DFT results

atomic Si adsorbed on Mo(110) precovered with 16.9 Si per nm², 1.12 nm² cell | rev-vdW-DF2 | net Bader charge on the adsorbate 0.27 e | work function change on adsorption 0.03 eV | highest harmonic wavenumber of the adsorbate 284 cm-1